First-principles data

| formula | system | theory | remark | result |
|---|---|---|---|---|
| OH-terminated amorphous SiO$_2$ (4.1 OH/nm²) | reaction O-SiH(NMe2)2* → O-SiH(NMeCH2)* + HNMe2 (hydrogen transfer between ligands; following O-H* + SiH(NMe2)3 → O-SiH(NMe2)2* + HNMe2; the grafted Si is bonded to one O of the surface), slab model with a 1.45 nm² lateral cell | r²SCAN+rVV10 | not checked against measurements; one patch of a glass that a learned potential made | best-site reaction energy, products separated 2.69 eV |
| the reaction MoOI2* → MoI2* + O* on Mo(111) | - | RPBE//rev-vdW-DF2 | this method puts whole depositions too far uphill; a bond is so stretched that an adsorbate may be little more than its pieces | Δ$_r$E for separately adsorbed species 0.14 eV |
| bare C54-TiSi2(001) | reaction Ru(tmm)(CO)3 → Ru(tmm)(CO)2* + CO* (Ru(tmm)(CO)3 = tricarbonyl(trimethylenemethane)ruthenium) at a full inhibitor layer of butanethiol (bound by BuSH → C4H9S* + H*; 5.1 per nm²), less one molecule per cell,, 1.57 nm² cell | optB88-vdW//r²SCAN+rVV10 | not checked against measurements; the slab has a lower form | ΔE$_{rxn}$ (separated reactants → adsorbed products) 0.21 eV |
| reaction CH$_2$CHCHCH$_2$* + O* → CH$_2$CHCHCH* + OH* on the Ru(10-11) surface | - | RPBE//rev-vdW-DF2 | not checked against measurements | Δ$_r$E for separately adsorbed species 0.32 eV |